First-principles data

Zn(0001) on YF3(111) (β-YF3 structure) by r²SCAN+rVV10 -> interfacial spacing d 2.31 Å
a-Lu<sub>2</sub>Si<sub>2</sub>O<sub>7</sub>/4H-SiC stack by r²SCAN (remark: a learned potential made the glass) -> density of the dielectric 5.591 g/cm3, insulator ε<sub>∞</sub> 2.824